r²SCAN predicts that AuLi2Sn in F-43m, no. 216 has a smallest principal plasma frequency ħω_p of 6.81 eV, an intermediate-to-maximum principal plasma frequency ratio of 1, a solar absorptance of a flat surface of 31 %, a daylight transmittance at a film thickness of 10 nm of 83 %, a plasmonic quality factor −ε1/ε2 at 633 nm of 2.78 and an optical reflectivity at a wavelength of 633 nm of 78 %. r2SCAN+rVV10 predicts that LiInSeS in R3m has a cell volume per atom of 19.9 Å³ per atom.